Simulation summary

ordered Hf0.75Ti0.25N (space group No. 12) by GAM => D(E) averaged from about 0.4 eV below to about 0.4 eV above EF 0.374 states/eV per atom
ordered Sr2Si0.5Ge0.5O4 (space group No. 65) by MACE-MPA-0 (machine-learned potential) => vt (polycrystal) 3.813 km/s, Debye temperature derived from elastic moduli 536.6 K
Rb4CdP2 (space group R-3m), Ge substituting for P, 1 in 8 by MACE-MPA-0 (machine-learned potential) => substitutional energy 1.08 eV
AlFe6Si5 (space group No. 71), (001)-oriented surface, film thickness 11.7 Å by PBEsol => avg. NN distance rNN 2.361 Å, slab thickness between the outermost nuclei 9.939 Å, separation of the closest pair of atoms 2.345 Å
PtVSnS6 (space group No. 8) by r²SCAN+D3(BJ) => calculated density 5.141 g/cc, avg. NN distance rNN 2.388 Å, cell parameter a 11.65 Å, b 3.517 Å, lattice constant c 9.829 Å, β (conventional cell) 116.6 °
BiInAu4Sb2 (space group No. 139), lead substituting for bismuth (PbBi), 1/4 substitution by GAM (remark: doubtful: it includes the strain energy of another functional's geometry) => substitutional energy 0.00 eV
In2La2TlRb3O8 (space group No. 12) by MACE-MPA-0 (machine-learned potential) => shear modulus (VRH average) 30.58 GPa, Young's modulus (Voigt–Reuss–Hill average) 80.03 GPa, max. Γ phonon freq. (computed cell) 453.4 cm⁻¹, Poisson's ratio (Hill) 0.308, longitudinal wave velocity of the polycrystalline aggregate 4.204 km/s, vt (polycrystal) 2.213 km/s
Ga2Co3V (space group No. 123), (110)-oriented surface, film thickness 5.7 Å by AM05 => work function φ 4.41 eV
Ge4C (space group No. 2), indium substituting for germanium (InGe) (site 4 of 4), 1/24 substitution by r²SCAN => D(E) averaged from about 0.4 eV below to about 0.4 eV above EF 0.083 states/eV per atom
MgAl4O7 (space group C2/c), neutral Al interstitial, 48-atom cell by r²SCAN+D3(BJ)-ATM => total magnetic moment per cell 1 μB, largest local magnetic moment (spin contribution) 0.091 μB
MgHgSe2 (space group C2/c) by HSE06 => calculated energy band gap 2.16 eV
FeMnBaP2 (space group No. 119), (100)-oriented surface, film thickness 7.6 Å by LDA => work function φ 3.37 eV
NdCuAl3 (space group I4mm), (100) surface, 4.2 Å film by PBEsol => surface energy γ 1.43 J/m^2
2H-niobium diselenide, palladium substituting for niobium (PdNb), 1/8 substitution by rev-vdW-DF2 (remark: doubtful: the cells may differ in a second way, such as a distortion that only some of them made, so their differences needn't come from the stated change) => D(E) averaged from about 0.4 eV below to about 0.4 eV above EF 0.502 states/eV per atom
Co3Hf2Sc2 (space group No. 166), (10-11)-oriented surface, film thickness 11.2 Å by WC => work function φ 2.77 eV
Al3Ga2CuY3 (space group No. 189), (10-10)-oriented surface, film thickness 6.0 Å by HSE06 => work function φ 3.38 eV
LuAuSi (space group P-6m2), In substituting for Si, 1 in 8 by GAM => D(E) averaged from about 0.4 eV below to about 0.4 eV above EF 0.284 states/eV per atom
Bi2AgPt (space group No. 164) by PET-OMat-S (machine-learned potential) => atomic volume 25.3 Å³/atom
GaIrCa2O6 (space group No. 12) by r²SCAN => D(E) averaged from about 0.4 eV below to about 0.4 eV above EF 0.321 states/eV per atom, spin polarization near the Fermi level -81.44 %, largest local magnetic moment (spin contribution) 1.114 μB
ordered GaAs0.75Sb0.25 (space group No. 25) by r²SCAN => cell parameter a 4.090 Å, b 8.185 Å, lattice constant c 5.780 Å
Ni5Pt (space group No. 123), (110)-oriented surface, film thickness 3.6 Å by optPBE-vdW => work function φ 5.40 eV
ordered Mg0.6Hg0.4Se (space group No. 119), (100)-oriented surface, film thickness 6.4 Å by r²SCAN => surface energy γ 0.41 J/m^2
Sn3Zr5C (space group No. 193), lead substituting for tin (PbSn), 1/12 substitution by LDA => D(E) averaged from about 0.4 eV below to about 0.4 eV above EF 0.571 states/eV per atom
YTOS (space group No. 139) by HSE06 => calculated energy band gap 1.98 eV [measured: band gap 1.9 eV]
InPtSr (space group No. 62), (010)-oriented surface, film thickness 6.8 Å by MACE-MPA-0 (machine-learned potential) => surface energy γ 0.73 J/m^2
Ta2BaAs2O11 (space group No. 166), germanium substituting for arsenic (GeAs), x_Ge = 25% by r²SCAN+D3(BJ) (remark: doubtful: the cell's symmetry or starting geometry may have kept it from a lower structure) => largest local magnetic moment (spin contribution) 0.376 μB
Al3MnSc3Si2 (space group No. 189), (10-10)-oriented surface, film thickness 11.4 Å by HSE06 (remark: not the ground state; doubtful: it includes the strain energy of another functional's geometry) => surface energy γ 1.50 J/m^2
Al2GaAs3 (space group No. 31), (100)-oriented surface, film thickness 10.0 Å by HSE06 => EA 4.26 eV
CaAu2Zn5 (space group Immm), neutral N interstitial, 24-atom cell by HSE06 => D(E) averaged from about 0.4 eV below to about 0.4 eV above EF 0.299 states/eV per atom
CrIrGa2 (space group Fm-3m), (110) surface, 6.4 Å film by LDA (remark: doubtful: it includes the strain energy of another functional's geometry) => surface energy γ 1.74 J/m^2
ordered CsLiSe0.75S0.25 (space group No. 8) by WC (remark: doubtful: it includes the strain energy of another functional's geometry) => energy of mixing ΔE_mix (reference states: CsLiSe and CsLiS, both in space group Cmcm) 1.064 meV/atom
Ba3RhC3N3 (space group P63/m), (0001) surface, 11.5 Å film by HSE06 (remark: doubtful: it includes the strain energy of another functional's geometry) => surface energy γ 0.53 J/m^2